Calculated properties

Compound  Space group  Functional  Basal-plane hole effective mass [m0]  mh* (∥ c) [m0]
CrLi3O4Cl  P4/nmm, tetragonal  r2SCAN  5.4  3.8
Sr3Te2O9  P6_3/mmc, hexagonal  r2SCAN  1.7  2.6